First-principles data

formula; space group; case; functional; remark; result
disilicon dinitride oxide; -; O PKA, sinoite, lattice axes ordered c < b < a, site with 2 bonds to Si, 200-atom cell, 0 K, primary knock-on directed roughly 3° off [010], 74° from the nearest bond direction, line passing 1.6 Å from the Si atom 0.4 Å ahead, single MD trajectory, recoil energy 18.8 eV; HSE06 on r2SCAN geometries; not checked against measurements; potential energy over the perfect crystal's (at the trajectory's highest frame) 15.01 eV
low-cristobalite SiO₂(101) with 4.9 single silanol groups per square nanometre; -; "reaction O-GaEt2* → O-Ga(CH2CH2)* + C2H6 (hydrogen transfer between ligands; following O-H* + GaEt3 → O-GaEt2* + C2H6; the grafted Ga is bonded to one O and one OH of the surface), cell cross-section 1.63 nm² parallel to the surface"; RPBE//r2SCAN+rVV10; not checked against measurements; reaction energy (to the separated products) 1.70 eV
polar o-phase (Pca21) Hf₀.₅Zr₀.₅O₂ (111) film with 5 layers of metal ions and vacuum on both sides; -; c is the polar axis, cation planes alternate between Hf and Zr, top and bottom surfaces each carry 4 excess O as peroxide per cell (45 Å²); LDA on r2SCAN+rVV10 geometries; not checked against measurements; vacuum level at the polarization's positive face minus that at its negative face -1.02 eV
O diffusing outward at the Mo/Si-terminated (110) surface of MoSi₂ in its tetragonal form; -; initial state: most stable site 2.15–4.3 Å deep, final state: most stable subsurface site down to 2.15 Å, moving atom: the most weakly adsorbed of 3 O per cell (5.6 nm⁻²), others remain adsorbed; RPBE on rescaled rev-vdW-DF2 geometries; not checked against measurements; overall barrier (without zero-point energy) 0.79 eV
SiMe2(NMe2)2 adsorbed on fluorinated rutile TiO2(110), with 5.2 terminal F and 5.2 bridging F per nm²; -; coverage 0.87 per nm², intact; r2SCAN+rVV10; "the gap nearly closes, so it's sensitive to the cell and method; the surface is metastable, as it has a lower form"; "net Bader charge on the adsorbate 0.73 e; vacuum level shift on adsorption -2.45 eV; magnitude of the adsorbate's Hirshfeld spin moment 0.71 μB"
GaP (space group F-43m) doped with 3.9×10²⁰ cm⁻³ C occupying 1.56% of the P sublattice; -; periodic charge-neutral doping, pristine r2SCAN lattice constants, SOC not included; DFT-r2SCAN; not checked against measurements; "Fermi level below the valence band edge (undoped host with as many holes in rigid bands) 0.137 eV; density of states at the Fermi level (undoped host with as many holes in rigid bands) 4.3e+21 per eV per cm³"
Ru substituting for Sc at the Al₃Sc(111)/N-terminated WC-type TaN(0001) coincidence interface; -; one impurity atom per 0.87 nm², near-coincidence match of 1:4 surface cells, in-plane rotation 0°, misfit accommodated by straining TaN -1.6% and -1.6%; DFT-PBEsol; "not checked against measurements; an idealized interface, with no sites tried inside the TaN"; segregation energy from a substitutional site in bulk Al3Sc (negative if bound) (most stable site) -0.47 eV
gallium mononitride; -; Mn–Be defect pair (Mn(Ga)–Beᵢ), charge +1, spin 5/2, about Cs symmetry, nucleus: N with 1 Be at 1.66 Å, 3 Ga at 1.98 to 2.06 Å and 1 Mn at 2.18 Å, 2.18 Å from the atom with the most spin, mean of 2 alike; DFT-HSE06; -; "isotropic ¹⁴N hyperfine coupling a 2.85 MHz; axial ¹⁴N hyperfine coupling b (A∥ = a + 2b) 0.45 MHz; quadrupole coupling eQVzz/h of ¹⁴N -1.18 MHz; field-gradient asymmetry η 0.40; net spin on the atom (in its Voronoi cell) 0.063 electrons; net s spin on the atom (in its PAW sphere) 0.005 electrons"
molybdenum; No. 229; ordered alloy formed by replacing 1 out of every 16 Mo atoms with Pt, charge-neutral Mo₁₅Pt cell with Pm-3m symmetry, uniaxial tensile loading along [100], all other stress components relaxed to zero; DFT-r2SCAN; -; "transverse strain (perpendicular to the load and to [010], at 1% tensile strain) -0.3 %; transverse strain (perpendicular to the load and to [010], at 2.5% tensile strain) -0.7 %; transverse strain (perpendicular to the load and to [010], at 5% tensile strain) -1.4 %; transverse strain (perpendicular to the load and to [010], at 7.5% tensile strain) -2.2 %; transverse strain (perpendicular to the load and to [010], at 10% tensile strain) -2.9 %; transverse strain (perpendicular to the load and to [010], at 11.2% tensile strain) -3.4 %"
amorphous In-Ga oxide (In:Ga = 1:5); -; "O atom (bonded to 3 In; 3.71 Å from the defect) at interstitial H (charge -1; as H on metal; nearest metals Ga at 1.6 Å, Ga at 2.3 Å, Ga at 2.4 Å, Ga at 2.9 Å and In at 3.2 Å)"; DFT-r2SCAN; "not checked against measurements; a learned potential made the glass; usually not the lowest form at this charge; without the cell's charged background, about 0.2 eV higher per unit of positive charge; with the core hole its sign may differ"; "initial-state O 1s binding-energy shift (relative to its element's mean in the defect-free film) -0.54 eV; initial-state O 1s binding-energy shift (relative to the same atom without the defect) 0.02 eV"
W on Hf's site near the interface of amorphous HfO2 on monolayer WSe2; -; 3.4 Å into the amorphous HfO2 from interface 1, at a site bonded to 6 O; HISS; "one site in one model; one charge is only metastable; the same calculation in HSE06 missed its lab check"; "transition level above valence band of monolayer WSe2 (0/-1) 2.29 eV; transition level above valence band of monolayer WSe2 (-1/-2) 3.06 eV"
gaseous Ga(OAc); -; name: (acetato)gallium; binary-encounter-Bethe (BEB) theory on G0W0 levels//ωB97X-D3(BJ); this method missed its lab check; peak total electron-impact ionization cross section 11.2 Å²
a-InGaZnO₄ terminated by OH at an areal density of 6.9 nm⁻²; -; "band of the Ga-O stretch of OH bonded to Ga and W (mixed with the antisymmetric W-F stretch of F bonded to W; Ga-F stretch of F bonded to Ga and W; one mode per cell) at the reacting site before the step O-WF5* + H2O → O-WF4(OH)* + HF (earlier: WF6 binds at O-H and loses F as HF), cell covering 1.2 square nanometres"; DFT-PBEsol; "not checked against measurements; one small patch, and a learned potential made the glass"; infrared intensity (per cell, field normal to the surface) 4.1 km/mol
equilibrium [Ge(OH)₅]⁻ + C₂H₅NO₂ ⇌ [Ge(C₂H₃NO₂)(OH)₃]⁻ + 2 H₂O in aqueous solution; -; ligand, in any protonation state: acetohydroxamate; ωB97M-V/SMD//B3LYP-D4 with 12 explicit outer waters; not checked against measurements, and ωB97M-V/SMD's mean absolute error on binding constants is 2.5 log units; "log10 of the equilibrium constant at 25 °C 5.3; standard Gibbs energy of reaction at 25 °C -30.3 kJ/mol"
cubic gallium(III) antimonide; No. 216; Ga PKA, 144-atom simulation box at 0 K, one trajectory at recoil energy 15.7 eV, 4 bonded Sb neighbours, knock-on along [-1 -0.72 0.65] at 11° to the direction towards one of them, Sb atom 2.6 Å forward along the recoil axis and 0.5 Å off it; r2SCAN molecular dynamics; the pseudopotentials are a few % off in the closest collision; potential energy over the perfect crystal's (at 651.74 fs) 10.35 eV
reaction Co(EtCp)2(g) + 5 CH3CH(CH3)OH(g) → Co(s) + 5 CH3C(CH3)O(g) + 7 C2H4(g); -; -; RPBE//rev-vdW-DF2; this method missed its lab check, putting depositions too far uphill; "electronic reaction energy 3.36 eV; reaction free energy with each gas at 1 bar (200 °C) -2.50 eV; reaction free energy with each gas at 1 bar (300 °C) -3.57 eV; reaction free energy with each gas at 1 bar (400 °C) -4.63 eV"